The (100) facet of Al$_4$CuIr (#97) (9.0 Å film) was studied in r²SCAN, where its electron work function equals 4.30 eV.